DFT results

| formula | system | functional | remark | solution energy E_sol with respect to α-alumina and monoclinic ZrO2 [eV per Al] |
|---|---|---|---|---|
| a free-standing (101) film of 6 cation layers cut from tetragonal (P42/nmc) ZrO2 | indexed on a 3.6 × 3.6 × 5.2 Å cell, with 2 H2O taken up on each face, doped with 2 Al for Zr and 1 O vacancy per 45 Å² cell, dopants in the second cation layer | PBEsol on r2SCAN+rVV10 geometries | not checked against measurements; includes a lasting rearrangement of the host | 0.710 |